DFT results

Stillinger-Weber (force field) predicts that Cd3ZnS3Te (space group P3m1) (at 1 GPa) has a volume of 25.0 Å³ per atom. MS-B86bl predicts that tetragonal Sc4RuCo (space group I422) (at 4 GPa) has a density of states within about 0.2 eV of the Fermi level of 0.948 states/eV per atom. GGA-PBEsol predicts that tetragonal Rb2SrF2I2 (space group I4/mmm) has an elastic Debye temperature of 175.7 K. SevenNet-l3i5 (machine-learned potential) predicts that δ-K3AlF6 (+2% biaxial strain in the (001) plane, other dimensions held) has an energy relative to the unstrained cell of 3.795 meV/atom and a mean in-plane stress, positive in tension of 1.734 GPa.